Computed values

Pd$_2$PtCoSi$_4$ (Pm, No. 6), uniaxial strain ∥ [010]: +3% by PBE -> density of states within about 0.2 eV of the Fermi level 0.257 states/eV per atom
AlTiGeN (P-6m2) by r2SCAN (remark: doubtful) -> density of states within about 0.2 eV of the Fermi level 0.302 states/eV per atom
ruthenium monosilicide (P6$_3$/mmc, No. 194), relaxed from the NiAs structure type by rSCAN -> density of states within about 0.2 eV of the Fermi level 0.475 states/eV per atom, mean Fermi velocity 2.355 10⁵ m/s
dinickel silicide (I4/mmm, No. 139) by PBE -> density of states within about 0.2 eV of the Fermi level 0.404 states/eV per atom, mean Fermi velocity 6.511 10⁵ m/s
B20 RhGe (P213) by PBEsol (remark: doubtful) -> density of states within about 0.2 eV of the Fermi level 0.210 states/eV per atom
Sn$_2$CuAu (Imm2, No. 44), (100) plane strained biaxially by +1.5% by LDA -> density of states within about 0.2 eV of the Fermi level 0.349 states/eV per atom
A15 V3Ga (Pm-3n), +0.75% uniaxial strain along [001] by PBE -> density of states within about 0.2 eV of the Fermi level 1.830 states/eV per atom, spin polarisation near the Fermi level -4.26 %, largest spin moment on one atom 0.181 μB, energy relative to the unstrained cell 0.432 meV/atom, uniaxial stress, positive in tension 1.166 GPa
RhPtAl2 (P4/mmm) by LDA (VWN) -> density of states within about 0.2 eV of the Fermi level 0.390 states/eV per atom, mean Fermi velocity 5.938 10⁵ m/s
purple plague (gold dialuminide) by LDA -> density of states within about 0.2 eV of the Fermi level 0.299 states/eV per atom, mean Fermi velocity 11.07 10⁵ m/s, shear modulus (Hill average) 44.82 GPa, Young's modulus (Hill average) 120.0 GPa, elastic constant C11 167.9 GPa, elastic constant C12 101.9 GPa
GaB$_3$N$_2$Sb$_2$ (Pmm2, No. 25) by rVV10 -> density of states within about 0.2 eV of the Fermi level 0.107 states/eV per atom
ordered Ti$_{0.5}$Zr$_{0.5}$Te$_2$ (P2/m, No. 10), uniaxial strain ∥ [010]: +2.4% by r2SCAN -> density of states within about 0.2 eV of the Fermi level 0.310 states/eV per atom
Mg$_6$As$_3$Bi (R-3m, No. 166), (0001) plane strained biaxially by -0.75% by rSCAN -> density of states within about 0.2 eV of the Fermi level 0.045 states/eV per atom
ordered Sn$_{0.5}$Ge$_{0.5}$ (Pmma, No. 51), [100], [010] shear strain component = +2.25% by PBE (remark: doubtful) -> density of states within about 0.2 eV of the Fermi level 0.117 states/eV per atom
ScBP$_2$ (P-3m1, No. 164) by AM05 -> density of states within about 0.2 eV of the Fermi level 0.273 states/eV per atom
hcp rhenium, uniaxial strain ∥ [1-100]: +0.8% by PBE -> density of states within about 0.2 eV of the Fermi level 0.827 states/eV per atom, energy relative to the unstrained cell 1.210 meV/atom, uniaxial stress, positive in tension 3.584 GPa
VLaTe$_4$ (P2/m, No. 10) by LDA -> density of states within about 0.2 eV of the Fermi level 0.846 states/eV per atom, spin polarisation near the Fermi level 56.24 %, largest spin moment on one atom 1.822 μB
A15 GaNb$_3$ by LDA (remark: doubtful: the average over energy may be far from the value at the Fermi level itself, and can even change the other way) -> density of states within about 0.2 eV of the Fermi level 1.573 states/eV per atom
ZrHf$_2$Se$_4$Te$_2$ (C2/m, No. 12) by rVV10 -> density of states within about 0.2 eV of the Fermi level 0.110 states/eV per atom
SnPt$_2$Li (P6$_3$/mmc, No. 194), (0001) plane strained biaxially by +0.75% by r2SCAN (remark: doubtful) -> density of states within about 0.2 eV of the Fermi level 0.360 states/eV per atom
HfTlAlBi2 (P-4m2), -2.4% biaxial strain in the (100) plane, other dimensions held by PBEsol -> density of states within about 0.2 eV of the Fermi level 0.670 states/eV per atom, energy relative to the unstrained cell 9.883 meV/atom, mean in-plane stress, positive in tension -2.273 GPa
WSiC$_2$ (P3m1, No. 156), (10-10) plane strained biaxially by +1.2% by PBEsol -> density of states within about 0.2 eV of the Fermi level 0.347 states/eV per atom
cadmium monoxide (P4/nmm, No. 129) by r²SCAN+rVV10 (remark: doubtful) -> density of states within about 0.2 eV of the Fermi level 0.080 states/eV per atom
MoHfS$_4$ (Cm, No. 8) by PBE+D3(BJ) -> density of states within about 0.2 eV of the Fermi level 0.516 states/eV per atom
Hg$_4$Ni (Im-3m, No. 229), under 1.5 GPa pressure by PBEsol -> density of states within about 0.2 eV of the Fermi level 0.259 states/eV per atom